## 5% MgTe-alloyed ZnTe (dopant: N at 10^19.55/cm³, T_growth: 700 °C, anion share: 0.45, hydrogen pressure during growth: 10^0 bar)
VASP (PBEsol with hybrid band edges) results
log10 of the compensating charge per cm³: 18.11
supersaturation: 0.705 eV

## TiN/HfO2 (2.2 nm)/SiO2 (0.7 nm) stack with 1 Al and 2 Zr in the cap plane, 3 vacancies in the oxygen plane, 4 vacancies in the contact plane and 2 O in the second plane
Our DFT code (PBE) results
threshold voltage: -0.145 V
log10 of the gate leakage: -3.62 A/cm²
effective work function: 4.07 eV
work of separation: 7.62 J/m²

## Ca2CuCd2P3 (P63/mmc)
r2SCAN+rVV10 results
energy of formation: -0.80 eV/atom

## Zr-Ir compound ZrIr2 (I41/amd)
r2SCAN results
net moment: 0.00 μB/atom

## CaLa2PtGe2 (calcium lanthanum platinum germanide) (Cmcm), (010) facet
r2SCAN results
work function: 2.38 eV

## 20 nm of Si with 1×10²¹ cm⁻³ P on 1×10¹⁸ cm⁻³ B, after 0.0031 s at 1250 °C
Our DFT code (PBEsol) results
sheet resistance: 203 Ω/sq
active dopant at the surface: 42.6 10¹⁹ cm⁻³

## (111) silicon face of cubic SiC strained by +2.5% and functionalized with one-third of a monolayer each of chlorine, fluorine and hydrogen
Our DFT code (LDA) results
remark: counted from the hydrogen-terminated face
added surface stress: 0.0181 N/m

## MnF2 (manganese fluoride) (P-3m1)
r2SCAN+rVV10 results
density: 4.01 g/cm³
energy above competing phases: 111 meV/atom
cohesive energy: 4.54 eV/atom
expt.: MnF2 (P42/mnm): cohesive energy 4.44 eV per atom (heats of formation); MnF2 (rutile, P42/mnm): density 3.926 g/cm³ (293 K, bulk density)